glassy In<sub>2</sub>O<sub>3</sub>, O atom (bonded to 3 In at 2.01 to 2.09 Å), sample 3, generated by quenching, no defect introduced by r²SCAN with semicore states (remark: such values missed their lab check; a learned potential made the glass) -> electric quadrupole coupling constant C_Q of the O-17 nucleus 4.77 MHz
amorphous InGaZnO4 (cooled at 270 K/ps), O atom (bonded to 2 In, 1 Ga and 1 Zn; to 2 In and 1 Ga without the defect; 3.14 Å from the defect) at an O vacancy (charge +2; the missing O was bonded to 1 Ga and 2 Zn; nearest metals Ga at 2.0 Å, Ga at 3.0 Å, Zn at 3.0 Å, Zn at 3.0 Å and Ga at 3.1 Å) by LAK on r²SCAN geometries (remark: such values missed their lab check; a learned potential made the glass; includes a lasting rearrangement of the glass) -> electric quadrupole coupling constant C_Q of the O-17 nucleus -2.91 MHz
amorphous InGaZnO_x (In/Ga/Zn molar ratio 4/1/1), O atom (bonded to 2 In and 1 Zn at 2.05 to 2.12 Å), sample 4, generated by quenching, no defect introduced by HSE06 on r²SCAN geometries (remark: such values missed their lab check; a learned potential made the glass) -> electric quadrupole coupling constant C_Q of the O-17 nucleus 4.77 MHz
amorphous In-Ga-Zn oxide (In:Ga:Zn = 2:2:1), O atom (bonded to 2 Ga and 1 Zn; 3.15 Å from the defect) at interstitial H (charge -1; as a hydroxyl; nearest metals In at 2.5 Å, Zn at 2.5 Å, In at 2.9 Å, Zn at 3.0 Å and In at 3.2 Å) by LAK on r²SCAN geometries (remark: such values missed their lab check; a learned potential made the glass; metals trap two of the electrons, and in HSE06 such forms are almost never as stable as charge +1; includes a lasting rearrangement of the glass) -> electric quadrupole coupling constant C_Q of the O-17 nucleus 4.68 MHz
amorphous In-Ga oxide (In:Ga = 3:1), O atom (bonded to 1 In and 2 Ga; to 2 In and 1 Ga without the defect; 2.91 Å from the defect) at an O vacancy holding one H (charge -1; as H on metal; the missing O was bonded to 3 In and 1 Ga; nearest metals In at 2.1 Å, Ga at 2.2 Å, In at 2.5 Å, In at 2.7 Å and In at 3.7 Å) by r²SCAN (remark: such values missed their lab check; a learned potential made the glass; it may ionize in a larger cell; metals trap two of the electrons, and in HSE06 such forms are almost never as stable as charge +1) -> electric quadrupole coupling constant C_Q of the O-17 nucleus 4.11 MHz, electric field gradient asymmetry parameter 0.51
amorphous InGaZnO_x (In/Ga/Zn molar ratio 1/1/4), O atom (bonded to 2 Ga and 1 Zn; to 2 Ga and 2 Zn without the defect; 3.69 Å from the defect) at an O vacancy (charge +2; the missing O was bonded to 1 In, 1 Ga and 2 Zn; nearest metals Ga at 2.0 Å, Zn at 2.1 Å, Zn at 2.6 Å, In at 2.7 Å and Zn at 3.2 Å) by r²SCAN (remark: such values missed their lab check; a learned potential made the glass; includes a lasting rearrangement of the glass) -> electric quadrupole coupling constant C_Q of the O-17 nucleus 4.87 MHz, electric field gradient asymmetry parameter 0.42
amorphous In-Ga oxide (In:Ga = 2:1), O atom (bonded to 2 In and 1 Ga at 1.98 to 2.14 Å), defect-free, quenched sample 2 by LAK on r²SCAN geometries (remark: such values missed their lab check; a learned potential made the glass) -> electric quadrupole coupling constant C_Q of the O-17 nucleus 3.91 MHz
amorphous In-Ga-Zn oxide (In:Ga:Zn = 2:1:3), O atom (neighbours Ga at 2.01 Å (which has 4 O), Ga at 2.01 Å (4 O), Zn at 2.06 Å (4 O), Zn at 2.14 Å (4 O); 2.21 Å from the defect) at an O vacancy (charge +2; the missing O was bonded to 1 In, 1 Ga and 2 Zn; nearest metals Zn at 2.1 Å, Zn at 2.2 Å, In at 2.4 Å, Ga at 2.5 Å and In at 3.0 Å) by HSE06 on r²SCAN geometries (remark: such values missed their lab check; a learned potential made the glass) -> electric quadrupole coupling constant C_Q of the O-17 nucleus 2.29 MHz, electric field gradient asymmetry parameter 0.71
amorphous InGaZnO_x (In/Ga/Zn molar ratio 2/1/1), O atom (bonded to 2 In and 1 Ga at 1.85 to 2.09 Å), sample 6, generated by quenching, no defect introduced by HSE06 on r²SCAN geometries (remark: such values missed their lab check; a learned potential made the glass) -> electric quadrupole coupling constant C_Q of the O-17 nucleus 4.79 MHz
amorphous InGaZnO_x (In/Ga/Zn molar ratio 1/1/2), O atom (bonded to 2 In and 2 Zn; 3.63 Å from the defect) at interstitial H (charge -1; as H on metal; nearest metals Zn at 1.7 Å, Zn at 1.7 Å, Ga at 2.5 Å, Zn at 3.0 Å and Ga at 3.2 Å) by LAK on r²SCAN geometries (remark: such values missed their lab check; a learned potential made the glass; usually not the lowest form at this charge; the sign means little, as η is near 1) -> electric quadrupole coupling constant C_Q of the O-17 nucleus -2.98 MHz
a-In-Zn-O (cation ratio In:Zn = 1:3), O atom (bonded to 3 In and 1 Zn; to 2 In and 1 Zn without the defect; 3.57 Å from the defect) at an O vacancy (charge +2; the missing O was bonded to 4 In; nearest metals In at 2.2 Å, In at 2.5 Å, In at 2.6 Å, In at 2.6 Å and Zn at 2.9 Å) by r²SCAN (remark: such values missed their lab check; a learned potential made the glass) -> electric quadrupole coupling constant C_Q of the O-17 nucleus -2.36 MHz, electric field gradient asymmetry parameter 0.25
amorphous In-Ga-Zn oxide (In:Ga:Zn = 4:2:3), O atom (bonded to 2 In and 1 Zn; 3.11 Å from the defect) at an O vacancy holding two H (charge 0; as two H on metals; the missing O was bonded to 4 In; nearest metals In at 2.1 Å, In at 2.2 Å, In at 2.6 Å, In at 2.6 Å and In at 3.3 Å) by r²SCAN (remark: such values missed their lab check; a learned potential made the glass) -> electric quadrupole coupling constant C_Q of the O-17 nucleus 5.67 MHz, electric field gradient asymmetry parameter 0.16
amorphous InGaZnO_x (In/Ga/Zn molar ratio 1/2/1), O atom (bonded to 3 Ga; 2.56 Å from the defect) at interstitial H (charge +1; as a hydroxyl; nearest metals Ga at 2.4 Å, Ga at 2.4 Å, Ga at 2.7 Å, Ga at 2.8 Å and Ga at 3.2 Å) by r²SCAN (remark: such values missed their lab check; a learned potential made the glass; includes a lasting rearrangement of the glass) -> electric quadrupole coupling constant C_Q of the O-17 nucleus 4.81 MHz, electric field gradient asymmetry parameter 0.59
a-In-Zn-O (cation ratio In:Zn = 1:5), O atom (bonded to 1 In and 3 Zn at 1.96 to 2.09 Å), sample 1, generated by quenching, no defect introduced by r²SCAN (remark: such values missed their lab check; a learned potential made the glass) -> electric quadrupole coupling constant C_Q of the O-17 nucleus -1.95 MHz, electric field gradient asymmetry parameter 0.53
amorphous InGaZnO_x (In/Ga/Zn molar ratio 2/1/2), O atom (bonded to 1 In, 1 Ga and 1 Zn; 3.60 Å from the defect) at an O vacancy holding one H (charge -1; as H on metal; the missing O was bonded to 1 In, 1 Ga and 2 Zn; nearest metals Ga at 1.5 Å, In at 1.9 Å, Zn at 2.2 Å, In at 3.0 Å and In at 3.6 Å) by HSE06 on r²SCAN geometries (remark: such values missed their lab check; a learned potential made the glass; metals trap two of the electrons, and in HSE06 such forms are almost never as stable as charge +1) -> electric quadrupole coupling constant C_Q of the O-17 nucleus 4.99 MHz
a-Ga-Zn-O (cation ratio Ga:Zn = 5:1), O atom (bonded to 2 Ga and 1 Zn; 3.10 Å from the defect) at an O vacancy holding one H (charge -1; as H on metal; the missing O was bonded to 2 Ga and 2 Zn; nearest metals Ga at 1.4 Å, Ga at 1.7 Å, Ga at 2.1 Å, Ga at 3.0 Å and Ga at 3.6 Å) by HSE06 on r²SCAN geometries (remark: such values missed their lab check; a learned potential made the glass; metals trap two of the electrons, and in HSE06 such forms are almost never as stable as charge +1) -> electric quadrupole coupling constant C_Q of the O-17 nucleus 6.04 MHz